Simulation summary

Crystal, Space group, Case, Theory, Remark, Result
Ge, -, "Mg(i) migration, path: the lowest for long-range travel, charge +2", r2SCAN, this method missed its lab check, "minimum eigenvalue of ΔPij = Pij(saddle) − ⟨Pij(ground state)⟩, averaged over orientations, P being the elastic dipole tensor (positive for expansion) -0.8 eV; intermediate principal value of the saddle-point elastic dipole tensor relative to the orientation-averaged ground state (positive = expansive) 4.0 eV; largest eigenvalue of ΔPij = Pij(saddle) − ⟨Pij(ground state)⟩ averaged over orientations (positive for lattice expansion) 4.0 eV"
reaction MoCp(CO)2(NO)* → Mo(CO)2(NO)* + (Cp)* on Mo(110) precovered with 11.4 H per nm², -, lateral cell area: 1.75 nm², harmonic transition-state theory on r²SCAN+rVV10//rev-vdW-DF2, "the same calculation in rev-vdW-DF2 missed its lab check on clean surfaces' barriers; DFT didn't follow the whole path; may be too fast, as any rise to the separated fragments isn't counted", "log10 of the reactive sticking coefficient at 300 °C, neglecting site blocking by the layer 0.0"
bare AlN(10-10), -, "etch step *NH2 + *NH → *N + NH3(g) (NH3 forming from NH2 and a neighbouring NH; once the site has reacted with 3 HCl), 0.93 nm² cell", rev-vdW-DF2//r²SCAN+rVV10, not checked against measurements; other bonds change too; the initial surface may have a lower form, reaction energy to separated products at the most favourable site found 3.32 eV
the reaction CH3CHCH2* → CH3CHCH* + H* on Si-terminated MnP-type RhSi(011) (axes b < a < c), -, -, r²SCAN+rVV10//rev-vdW-DF2, the same calculation in rev-vdW-DF2 missed its lab check, "intrinsic activation energy of the surface step, from the adsorbed reactant 0.86 eV; apparent activation energy relative to the gas-phase reactant -0.24 eV"
"Al0.67Sc0.33N in the layered hexagonal phase constrained flat, with anion-site O at 6.25% and compensating cation vacancies at 2.08% of cation sites", -, "σ = 0, single SQS configuration, Al31Sc16N45O3", HSE06 on r²SCAN+rVV10 geometries, not checked against measurements, relative energy (wurtzite phase = 0) 87.1 meV per formula unit
Ce-doped polar orthorhombic ZrO2 (Pca2₁) with Ce on 6.25% of cation sites, -, "mechanically free, single Zr30Ce2O64 SQS, monodomain, long axis as 1, polarization as 3, sign of P taken from the fluorite reference", r2SCAN, not checked against measurements, elastic stiffness C11 341 GPa; elastic stiffness C22 380 GPa; elastic stiffness C33 373 GPa; elastic stiffness C23 128 GPa; elastic stiffness C13 104 GPa; elastic stiffness C12 134 GPa
Os2Al3, I4/mmm, off-center N on the Os site, RPBE + defect scattering theory, not checked against measurements; spin-orbit coupling would change it, "Δρ0,avg/c in the dilute limit 65.0 μΩ cm per at.%"
Si, -, "substitutional Co, zero net charge, N↑ − N↓ = 1", HSE06, "rough, as its electronic state depends on the k-points", dNN(Co–Si) 2.33 angstrom; k_stretch(Co–Si) for the nearest Si 7.0 eV/Å²; d(Co–Si) for the 2nd–4th nearest Si atoms 2.34 angstrom; Co–Si stretching force constant for the 2nd to 4th nearest Si atoms 5.2 eV/Å²
reduced-density amorphous InGaZnO4 (ρ = 5.24 g cm⁻³), -, "In atom (neighbours O at 2.07, 2.10, 2.12, 2.25 and 2.29 Å; nearest metal Ga at 2.92 Å; 3.22 Å from the defect) at interstitial H (charge 0; as H on metal; nearest metals In at 2.3 Å, Ga at 3.1 Å, In at 3.1 Å, Zn at 3.2 Å and In at 3.2 Å)", HSE06 on r²SCAN geometries, a learned potential made the glass; this method's Ga and In couplings were 30 to 70% too small in two measured radicals; the isotropic part lacks core polarization; this form is never the stable one in HSE06, a_iso(¹¹⁵In) -17.3 MHz; smallest-magnitude eigenvalue of the In-115 hyperfine matrix -17.0 MHz; principal value of A(¹¹⁵In) with the second-largest magnitude -17.3 MHz; A_max(¹¹⁵In) (hyperfine principal value of largest magnitude) -17.8 MHz
OSG network (SiCOH) of composition Si27C18O45H54 with 1.5 silicon atoms per CH3 group, -, "one NO molecule, site of lowest insertion energy in one supercell, nearest atom of the unperturbed glass 2.84 Å from its center, tightest contact N–H 2.65 Å", PBE0-D3(BJ) on r²SCAN+rVV10 geometries, not checked against measurements; the glass is a bond-switching model; the search can miss sites where the gas takes an electron or reacts, "binding energy of the dissolved species in the host (free gas as zero, negative if bound) -0.26 eV"
"Sc-doped layered hexagonal GaN (25% of cation sites, layers held flat)", -, "in-plane lattice fixed to that of wurtzite (0001) at 0% biaxial strain, one Ga36Sc12N48 special quasirandom structure", HSE06 on r²SCAN+rVV10 geometries, this method missed its lab check, calculated E_gap (counting any defect levels) 3.21 eV
dissociative ionization of gas-phase HCHO by electron impact to give HCO⁺ + H + 2e⁻, -, -, PBE0-D3(BJ)//ωB97X-D3(BJ), not checked against measurements, thermochemical threshold Eth(0 K) 12.01 eV
"In-Ga-Zn oxide (amorphous, 4:1:1 metal atomic ratio)", -, "O atom (bonded to 2 In and 1 Ga; 3.53 Å from the defect) at an O vacancy holding one H (charge +1; as H on metal; the missing O was bonded to 1 In and 2 Ga; nearest metals Ga at 1.8 Å, In at 2.3 Å, Ga at 2.7 Å, In at 3.6 Å and In at 3.6 Å)", r2SCAN, "not checked against measurements; a learned potential made the glass; without the cell's charged background, about 0.2 eV higher per unit of positive charge; with the core hole its sign may differ", O 1s XPS binding energy shift (initial-state approximation) referenced to the mean of all O sites in the defect-free film -0.38 eV; initial-state oxygen 1s core-electron binding energy minus that of the same atom without the defect -0.05 eV
OH-terminated amorphous Ta2O5 (4.7 OH nm⁻²), -, "reaction O-[C3H9Si]* + HfCl4 → O-HfCl3* + [C3H9Si]Cl at a full inhibitor layer of (dimethylamino)trimethylsilane (bound by SiMe3(NMe2) + H* → SiC3H9* + C2H7N; 3.9 per nm²), slab cell with a surface area of 1.27 nm²", rev-vdW-DF2//r²SCAN+rVV10, not checked against measurements; a higher saddle may lie on the way; one patch of a glass that a learned potential made; the slab has a lower form, "TS energy relative to separated reactants 2.08 eV; ETS − EIS, with the adsorbed state as initial state (IS) 2.48 eV"
a-C:H with 36 at.% H (modeled as C96H54), -, "one Ar atom, most favorable site in one cell, center to nearest glass atom 2.88 Å before insertion, shortest contact after insertion 2.89 Å for Ar–H, no thermal motion", r²SCAN+rVV10, the glass is a bond-switching model, QTAIM charge of Ar -0.01 e; largest single-atom displacement of the glass network 0.01 angstrom; host strain energy 0.00 eV
MgO, -, "Co on the Mg site, net charge +1 e", r2SCAN, -, diagonal element of the isotropic on-site force-constant matrix of Co 25.2 eV/Å²